First-principles data

With PBEsol, we obtain for the (110) surface of Zr4TiZn (space group P4/mmm) (6.5 Å film) a surface energy per unit area of 1.67 J/m².